{"formula": "GeSb2Te4", "case": "atomically thin sheet, in-plane ε_xx = ε_yy = +1%", "xc": "r2SCAN", "energy relative to the unstrained cell [meV/atom]": 1.570, "mean in-plane stress, positive in tension [N/m]": 1.179}